clean (110) surface of GaAs, surface As atom (bonded to 3 Ga, and to Cl of the adsorbate; 0.4 Å below the adsorbate-free surface's top heavy atom) beside reacted Cl2 (split into Cl (on As) and Cl (on Ga)), coverage = 0.74/nm2; r2SCAN on r2SCAN+rVV10 geometries (remark: other products may be lower); As Bader charge (ground state): -0.09 e; Q$_{Bader}$ of As (final state, incl. core-hole charge): -0.19 e